Computed values

[WC] hexagonal lithium tantalum telluride LiTaTe2 (P6_3/mmc, No. 194): bulk elastic modulus = 60 GPa
[GGA-PBEsol] LiSnNO (Pmmn), on the lattice of LiTiNO: bulk elastic modulus = 239 GPa
[r²SCAN] tetragonal lanthanum nickel oxide LaNi2O4 (I4_1/a, No. 88): bulk elastic modulus = 169 GPa
[PET-MAD-S 1.6 (machine-learned potential)] monoclinic Hg4Zn2SeTe5 (Cm, No. 8): bulk elastic modulus = 42 GPa
[PET-OMat-S (machine-learned potential)] cubic Mg4La4Li3CdIn4 (P-43m, No. 215): bulk elastic modulus = 42 GPa
[PET-OMat-S (machine-learned potential)] tetragonal Mn-Pd-Pt-Ni compound Mn4PdPtNi4 (P4/m, No. 83): bulk elastic modulus = 150 GPa
[PET-OMat-S (machine-learned potential)] ScRhNiSn (F-43m): bulk elastic modulus = 139 GPa
[PET-OMat-S (machine-learned potential)] tetragonal Pd-Ag-Sn compound Pd15AgSn4 (P4/mmm, No. 123): bulk elastic modulus = 143 GPa
[r²SCAN] ScIr2Al (Fm-3m), on the lattice of ScIr2Cd: bulk elastic modulus = 127 GPa
[PET-OMAD-S (machine-learned potential)] Mg3ZnSTeSe2 (Amm2), on the lattice of Cd3ZnSTeSe2: bulk elastic modulus = 38 GPa
[GGA-PBEsol] tetragonal CsRbRhCl4Br2 (I-4m2, No. 119): bulk elastic modulus = 13 GPa
[PET-OMat-S (machine-learned potential)] hexagonal scandium antimonide ScSb (P6_3/mmc, No. 194): bulk elastic modulus = 64 GPa [experiment: ScSb (Fm-3m): bulk modulus = 58 GPa]